Computed values

When Ta7P16O56 (P-1, #2) is calculated with HSE06, the theoretical smallest direct gap is 0.16 eV.

We ran r²SCAN+D4 on HfZrSeS5 (Pm) and found that its shear modulus of elasticity is 22 GPa and its modulus of elasticity is 55 GPa.

We ran r²SCAN on Co13Ni16 intermetallic (I-43m, #217) and found that its D_calc is 9.04 g/cm³, its E_compound − E_competing phases is 83 meV atom⁻¹, its atomization energy per atom is 4.63 eV atom⁻¹ and its density of states at the Fermi energy is 0.83 per eV per atom.

We ran r²SCAN+rVV10 on Ga2TeS2 (I41md, #109) and found that its d_h is 0.8 pC/N, its minimum principal piezoelectric strain coefficient for a field along the polar axis is -1.7 pC/N, its highest piezoelectric charge constant in shear is 3.5 pC/N and its max. thickness-shear k² is 0.5 %.

We ran r²SCAN, from the optical spectrum on TaMo2Be2 intermetallic (P4/mbm, #127) (wavelength: 633, thickness: 10) and found that its intraband plasma frequency is 4.17 eV.

We ran HSE06 on Ba3W2O9 (barium tungsten oxide) (C2/c, #15) and found that its theoretical band gap is 4.46 eV.

When wurtzite-derived MoZn3N4 is calculated with r²SCAN with the gap of HSE06, with independent particles, the highest principal refractive index n_max (λ → ∞) is 2.63 and the oscillator energy in the single-oscillator model of refractive index dispersion is 6.1 eV.

When In7GeIrO8 (F-43m) is calculated with HSE06, the theoretical band gap is 1.41 eV.